## Al2PN [Cm], (010) surface, 15.6 Å film
PBEsol results
ionization potential: 5.50 eV

## CdInSbSe, (112̄0) surface slab, film thickness ~9 Å, plane indexed on the ordered lattice
LDA results
ionization potential: 5.20 eV

## ordered Cd₀.₂Hg₀.₂Zn₀.₆Se [Imm2, No. 44], (100) surface, film 4.1 angstroms in thickness
PBEsol results
ionization potential: 5.45 eV

## RbKZn2P2 [P-3m1], (11-20) surface, 8.1 Å film
PBEsol results
ionization potential: 3.68 eV

## TiSiC₂ [P4̄m2, No. 115], (100) surface, film 7.9 angstroms in thickness
PBEsol results
ionization potential: 4.41 eV

## CaTl₂Br₄ [C2/m, No. 12], (100) surface, film 12.2 angstroms in thickness
LDA results
ionization potential: 6.46 eV

## MoTlOCl₄ [C2, No. 5], nanosheet, 2 monolayers
HSE06 results
ionization potential: 7.14 eV

## Sr₂AlGeP [P2₁/m, No. 11], (010) surface, film 8.5 angstroms in thickness
r2SCAN results
ionization potential: 2.88 eV

## ordered Cd₀.₂₅Zn₀.₇₅S₀.₅Se₀.₅ [Cm, No. 8], (010) surface, film 7.9 angstroms in thickness
LDA results
ionization potential: 6.00 eV

## LaCrS3 [Pnma], (001) surface, 6.5 Å film
HSE06 results
ionization potential: 5.21 eV

## SrZn₂F₆ [C2/m, No. 12], (010) surface, film 8.0 angstroms in thickness
PBEsol results
ionization potential: 7.42 eV

## ordered In₀.₆Ga₀.₄P [Imm2, No. 44], (010) surface, film 10.1 angstroms in thickness
r2SCAN+D3(BJ)-ATM results
ionization potential: 5.20 eV